Computed values

[r2SCAN] CsBrF4 (space group Immm): highest polar longitudinal frequency = 567 cm-1
[r2SCAN] LiInGeO4 (space group Pnma): highest polar longitudinal frequency = 854 cm-1
[r2SCAN] LaCuO₃ (space group Ama2, orthorhombic): highest polar longitudinal frequency = 678 cm-1
[r2SCAN] CsY(SeO3)2 (space group Pa-3): highest polar longitudinal frequency = 854 cm-1
[r²SCAN+rVV10 and HSE06] NpCl3 (space group P63/m): highest polar longitudinal frequency = 238 cm-1
[r²SCAN and r²SCAN+rVV10] Ga₂TeSe₂ (space group I4₁md, tetragonal): highest polar longitudinal frequency = 295 cm-1
[r²SCAN and HSE06] manganese(II) ferrocyanide (space group P-31m, trigonal): highest polar longitudinal frequency = 2108 cm-1
[r²SCAN and r²SCAN+rVV10] Mg₃BiSb (space group P3m1, trigonal): highest polar longitudinal frequency = 250 cm-1
[r2SCAN] Pr₃WO₆(BO₃) (space group P6₃, hexagonal): highest polar longitudinal frequency = 1342 cm-1
[r²SCAN+U and HSE06] Sr₂ScWO₆ (space group R-3, rhombohedral): highest polar longitudinal frequency = 733 cm-1
[r²SCAN and HSE06] GdY₁₅O₂₄ (space group C2, monoclinic): highest polar longitudinal frequency = 630 cm-1
[r²SCAN and PBEsol+U] SmMnSbO (space group P4/nmm): highest polar longitudinal frequency = 502 cm-1
[r²SCAN+U and HSE06] NaCrSi₂O₆ (space group C2/c, monoclinic): highest polar longitudinal frequency = 1175 cm-1
[r2SCAN] hafnium disulphide (space group P2₁/m, monoclinic): highest polar longitudinal frequency = 368 cm-1
[r2SCAN] Ag₂MgSnS₄ (space group I-4, tetragonal): highest polar longitudinal frequency = 384 cm-1
[r2SCAN] Rb₂GeSi₃O₉ (space group P6₃/m, hexagonal): highest polar longitudinal frequency = 1146 cm-1
[r²SCAN and r²SCAN+rVV10] Mg₄CdTe₅ (space group P3m1, trigonal): highest polar longitudinal frequency = 289 cm-1
[r2SCAN] K₂B₂S₇ (space group C2/c, monoclinic): highest polar longitudinal frequency = 749 cm-1
[r2SCAN] CuAuIn₂S₄ (space group Fmm2, orthorhombic): highest polar longitudinal frequency = 352 cm-1
[r²SCAN and r²SCAN+rVV10] GeSi2Se6 (space group C2/c): highest polar longitudinal frequency = 474 cm-1
[r²SCAN and r²SCAN+rVV10] tin(IV) selenide (space group R-3m, rhombohedral): highest polar longitudinal frequency = 260 cm-1
[r²SCAN and r²SCAN+rVV10] CsBiSiS4 (space group P21/c): highest polar longitudinal frequency = 579 cm-1
[r2SCAN] double perovskite LiBa₂ReO₆: highest polar longitudinal frequency = 719 cm-1
[r2SCAN] RhSi₃P₂ (space group P1, triclinic): highest polar longitudinal frequency = 533 cm-1
[PBEsol+U] double perovskite La₂MgRhO₆: highest polar longitudinal frequency = 656 cm-1
[r²SCAN and r²SCAN+rVV10] BaAu2SiSeS3 (space group P1): highest polar longitudinal frequency = 519 cm-1
[r2SCAN] Bi2MgTiO6 (space group P1): highest polar longitudinal frequency = 800 cm-1
[r2SCAN] Ca4Zn3F14 (space group P-62m) (remark: has imaginary modes): highest polar longitudinal frequency = 544 cm-1
[r2SCAN] MgTa2O6 (space group P321): highest polar longitudinal frequency = 854 cm-1
[r2SCAN] hafnium carbodiimide (space group Pbcn, orthorhombic): highest polar longitudinal frequency = 2301 cm-1
[r²SCAN+U and HSE06] Sr2VO4 (space group P21/c): highest polar longitudinal frequency = 836 cm-1
[r²SCAN and r²SCAN+rVV10] La₃Cu₃Bi₄ (space group I-43d, cubic): highest polar longitudinal frequency = 163 cm-1